Simulation summary

| compound | system | theory | remark | relative weight of the specified vibration in the band [%] |
|---|---|---|---|---|
| pristine Mo(110) | band of the rock of CH3 bonded to three Mo (mixed with the symmetric Mo-C stretch of CH3 bonded to three Mo; the lower in wavenumber of 2 such; one mode per cell) at the reacting site before the step Me* → CH2* + H* (earlier: Me is adsorbed alone), 1.1 nm² supercell | r2SCAN+rVV10 | - | 72 |
| hydroxylated α-cristobalite SiO2(101) (single silanols, 4.9 OH/nm²) | band of the skeletal bend at CH bonded to two C and Hf (mixed with the bend of CH bonded to two C and Hf; skeletal bend at Hf bonded to five C and three O; the higher in wavenumber of 2 such; 2 modes per cell) at the reacting site after the step O-Hf(C5H5)(NMe2)(OH)* + H2O → O-Hf(C5H5)(OH)2* + HNMe2 (earlier: HfCp(NMe2)3 binds at O-H and loses NMe2 as HNMe2, then H2O replaces the grafted group's NMe2 with OH, releasing HNMe2), 1.6 nm² supercell | r2SCAN+rVV10 | the product may have lower forms | 52 |